{"compound": "(110)-oriented tetragonal BaCa₃Se₂Te₂ surface", "space_group": "P4/nmm", "method": "r2SCAN+rVV10", "γ_surf [J m⁻²]": 0.41}
{"compound": "CoPO4", "space_group": "Cmcm", "method": "r2SCAN", "enthalpy of formation [eV/atom]": -1.88}